Computed values

Formula & System & Theory & Remark & Adsorption-induced vacuum level shift ΔE_vac (relative to the surface without adsorbate) [eV] \\
\hline
am-Al2O3 with a surface OH concentration of 7.2 per nm² & intact adsorbed CF3COOH, coverage 0.90 per nm² & r2SCAN on r2SCAN+rVV10 geometries & one small patch, and a learned potential made the glass; the surface is metastable, as it has a lower form; at best metastable, as a reacted form is lower & -0.07 \\
bare monoclinic-phase HfO2 (-111) substrate & reacted XeF2 (split into Xe (on Hf) and 2 × F (on Hf)), coverage 0.76 per nm² & r2SCAN on r2SCAN+rVV10 geometries & other products may be lower & 0.35 \\
(101) face of alpha-cristobalite SiO2 carrying 4.9 hydroxyls per square nanometre as single silanols & adsorbed product of the step O-H* + Hf(OEt)4 → O-Hf(OEt)3* + EtOH, coverage 0.61 per nm² & r2SCAN on r2SCAN+rVV10 geometries & the product may have lower forms & -0.28 \\
β-Si3N4(0001) with 6.0 OH and 6.0 NH per nm² & reacted F2 (split into HF (with H from the slab, with no bond to the surface) and F (on N)), coverage 0.67 per nm² & r2SCAN on r2SCAN+rVV10 geometries & the surface is metastable, as it has a lower form; other products may be lower & 0.26 \\
clean Si(100)-p(2×2) with buckled dimers & intact adsorbed SiMe3(NHSiMe3), coverage 0.85 per nm² & r2SCAN on r2SCAN+rVV10 geometries & at best metastable, as a reacted form is lower & -1.44 \\
hydroxylated (-111) surface of monoclinic ZrO2 with 4.5 bridging OH groups per nm² & reacted HBr (split into Br (on Zr) and H (on O)), coverage 0.75 per nm² & r2SCAN on r2SCAN+rVV10 geometries & other products may be lower & 0.36 \\